| crystal | space group | theory | frequency of the lowest Γ-point optical mode (negative values denote imaginary frequencies) [cm^-1] |
|---|---|---|---|
| Sc2Co2Al | #71 | DFT (PBEsol) | 143.1 |